DFT results

When Ag$_3$Ga$_3$W$_2$O$_{12}$ [No. 230] is calculated with DFT-r2SCAN, the bulk modulus is 118 GPa.
We ran DFT-r2SCAN on TiNi$_{14}$Si [No. 12] and found that its bulk modulus is 216 GPa.
When Zr4Be2Ge6TeS [P4mm] is calculated with DFT-r2SCAN, the bulk modulus is 97 GPa.
When DyY3S6 [P21/m] is calculated with r²SCAN+rVV10, the bulk modulus is 79 GPa.
When Na$_2$Ti$_2$Ge$_2$O [No. 139] is calculated with DFT-r2SCAN, the bulk modulus is 60 GPa.
When Cd$_3$Al$_2$Sn$_3$As$_8$ [No. 217] is calculated with r²SCAN+rVV10, the bulk modulus is 60 GPa.
When Ba$_6$Mg$_2$MnHfMo$_2$O$_{18}$ [No. 71] is calculated with r²SCAN+U, the bulk modulus is 141 GPa.
When Ag$_5$Nb$_8$O$_{24}$ [No. 1] is calculated with DFT-r2SCAN, the bulk modulus is 147 GPa.